Computed values

| Crystal | Case | Method | Remark | Maxwellian electron-impact ionization rate coefficient at Te = 2 eV [m³/s] | Maxwellian electron-impact ionization rate coefficient at Te = 3 eV [m³/s] | Maxwellian electron-impact ionization rate coefficient at Te = 5 eV [m³/s] | Maxwellian electron-impact ionization rate coefficient at Te = 10 eV [m³/s] |
|---|---|---|---|---|---|---|---|
| gaseous MnMe(CO)3 | name: tricarbonyl(methyl)manganese | binary-encounter-Bethe (BEB) theory on Hartree-Fock orbitals with an ωB97M-V threshold | not checked against measurements; Hartree-Fock's electronic state may differ from DFT's; a ground state's spin is unsure | 3.4e-16 | 2.3e-15 | 1.4e-14 | 7.9e-14 |
| gaseous NiOF | name: fluorooxonickel | binary-encounter-Bethe (BEB) theory on Hartree-Fock orbitals with an ωB97M-V threshold | not checked against measurements; its ionization threshold is unsure; Hartree-Fock's electronic state may differ from DFT's | 2.2e-17 | 2.9e-16 | 2.9e-15 | 2.1e-14 |
| gaseous Zr(MeCp)2 | name: bis(methylcyclopentadienyl)zirconium | binary-encounter-Bethe (BEB) theory on Hartree-Fock orbitals with an ωB97M-V threshold | not checked against measurements; Hartree-Fock's electronic state may differ from DFT's | 4e-15 | 1.7e-14 | 6.9e-14 | 2.7e-13 |
| gaseous SiF2I2 | name: difluorodiiodosilane | binary-encounter-Bethe (BEB) theory on Hartree-Fock orbitals with an ωB97M-V threshold | not checked against measurements | 4.2e-16 | 3.4e-15 | 2.1e-14 | 1e-13 |